According to PBEsol ΔSCF on r2SCAN+rVV10 geometries, a Mo atom (in C10H26MoN3O; bonded to 3 N and O, and to O of the surface) of the adsorbed product of the step O-Mo(NtBu)2(NMe2)* + H2O → O-Mo(NtBu)(NHtBu)(NMe2)(OH)* (earlier: Mo(NtBu)2(NMe2)2 binds at O-H and loses NMe2 as HNMe2) on silanol-terminated SiO$_2$ (α-cristobalite, (101) face) with 4.9 single ≡Si–OH sites per nm² (surface coverage 0.61 nm⁻²) (remark: not checked against measurements; the product may have lower forms; less sure for a transition metal in a compound) has a core-level Mo 3d5/2 binding-energy shift (relative to Mo bonded to 4 N in gaseous Mo(NtBu)2(NMe2)2) of 1.62 eV.
At the RPBE ΔSCF on r2SCAN+rVV10 geometries level, a Mo atom (bonded to 6 C) of intact adsorbed Mo(CO)6 on clean (001)-oriented C54 TiSi$_2$ surface (surface coverage 0.64 nm⁻²) (remark: not checked against measurements; the thin slab distorts; the surface is metastable, as it has a lower form; at best metastable, as a reacted form is lower; less sure for a transition metal in a compound) shows a vacuum-referenced Mo 3d5/2 binding-energy shift from Mo bonded to 6 C in gas-phase molybdenum hexacarbonyl (using the adsorbate-free surface's work function) of -3.07 eV.